Computed values

According to r2SCANh, Cd<sub>15</sub>ReO<sub>8</sub>Te<sub>8</sub> [C2] has a magnetic moment of 0.06 μ_B/atom. According to r2SCAN+rVV10, DyGa [Cmcm] (remark: 4f moments left out) has a magnetic moment of 0.12 μ_B/atom. According to r²SCAN, La3Pt4Zn7 [C2/m] has a magnetic moment of 0.00 μ_B/atom. According to r2SCAN+rVV10, YMnIr [Imma] has a magnetic moment of 0.00 μ_B/atom.